Computed values

[HSE06, with a whole hole] cubic silver sulfide AgS2 (space group Pa-3), element: S, hole: whole: first inflection point of the S K-edge (HSE06) = 2467.1 eV, S K-edge first-peak energy (HSE06) = 2469.7 eV, S 1s photoabsorption cross section at the lowest-energy peak (HSE06) = 0.22 Mb, energy of the strongest S K-edge peak (HSE06) = 2469.7 eV